crystal	space group	system	functional	remark	result
Sc2Cu3In2	No. 166	-	HSE06 hybrid DFT	-	DOS within ~0.2 eV of E_F 0.491 states/eV per atom
InAl2GaBAs5	No. 8	+3% (001) biaxial strain	DFT (PBEsol)	-	atomic volume 22 Å3/atom
LaPt4Zn	No. 216	-	DFT (PBEsol)	-	direction-averaged Drude plasma frequency 3.828 eV; product of resistivity and electron mean free path, averaged over directions 19.05 10⁻¹⁶ Ω m²; ν_VRH 0.378; isotropic aggregate V_P 3.977 km s⁻¹; speed of sound (shear waves, polycrystal) 1.761 km s⁻¹; elastic-constant Debye temperature T_D 225.9 K
Ag5InGe	No. 123	-	DFT (PBEsol)	-	enthalpy of formation 0.0 eV per atom
Nb2WZn	No. 123	-	HSE06 hybrid DFT	-	compression modulus 191 GPa
RuPtAl2	No. 123	-	MACE-MPA-0 (machine-learned potential)	-	atomic volume 14 Å3/atom
ordered Mg0.75Hg0.25O	No. 47	-	DFT (PBEsol)	doubtful: the gap is so narrow that the bands may be crossed or inverted	calculated band-gap energy 0.1 eV
TiRhNi2	P4/mmm	-	SOGGA11	-	magnetic moment 0.1 Bohr magnetons per atom